When InGa4P2Sb3 (R3m) is calculated with HSE, the volume is 26 Å³ per atom.
We ran vdW-DF-cx on Cs2LiAlCl6 (Fm-3m) (+2.25% biaxial strain in the (111) plane) and found that its volume is 25 Å³ per atom.